Ca$_{3}$ZnO$_{4}$ in #215
functional: DFT (r2SCAN)
remark: doubtful
directionally averaged hole effective mass (harmonic mean): 7.193 m₀

CdTeMoO$_{6}$ in #113
functional: DFT (r2SCAN)
remark: doubtful
directionally averaged hole effective mass (harmonic mean): 1.812 m₀

BaSrCa4F12 in C2/m
functional: DFT (PBE)
remark: doubtful
directionally averaged hole effective mass (harmonic mean): 2.556 m₀

CsPbI$_{2}$Br perovskite in #123
functional: DFT (LDA)
directionally averaged hole effective mass (harmonic mean): 0.139 m₀

Si$_{3}$H in #164, two-dimensional structure, 2 layers
functional: GLLB-SC
directionally averaged hole effective mass (harmonic mean): 0.234 m₀

SnHfTi$_{2}$O$_{8}$ in #156
functional: DFT (PBEsol)
directionally averaged hole effective mass (harmonic mean): 1.536 m₀

Hf$_{2}$SnGeO$_{8}$ in #71
functional: DFT (PBEsol)
directionally averaged hole effective mass (harmonic mean): 1.689 m₀

SrPbHfTiO$_{6}$ in #25
functional: PBEsol+U
directionally averaged hole effective mass (harmonic mean): 0.545 m₀

Ga$_{6}$Te$_{4}$SeS in #8
functional: r2SCAN+D3(BJ)
directionally averaged hole effective mass (harmonic mean): 0.459 m₀
enthalpy of mixing ΔH$_{mix}$ from the C2/m end members Ga$_{3}$Te$_{2}$Se and Ga$_{3}$Te$_{2}$S: 0.523 meV atom⁻¹

Mg$_{2}$Zn$_{2}$Si$_{4}$P$_{3}$N$_{5}$ in #1
functional: DFT (PBE)
directionally averaged hole effective mass (harmonic mean): 1.871 m₀
enthalpy of mixing ΔH$_{mix}$ from the P21 end members MgZnSi$_{2}$N$_{4}$ and MgZnSi$_{2}$P$_{4}$: 87.98 meV atom⁻¹

Bi$_{2}$Te$_{2}$S in #160, two-dimensional structure, 1 layer
functional: DFT (LDA)
directionally averaged hole effective mass (harmonic mean): 0.686 m₀

Hf$_{3}$SSe$_{5}$ in #146
functional: r2SCAN+D3(BJ)
directionally averaged hole effective mass (harmonic mean): 0.348 m₀